Simulation summary

compound, case, method, calculated Eg [eV]
rock-salt SnAs, "+2% strain along [001], no Poisson relaxation", PBEsol+SOC, 0.00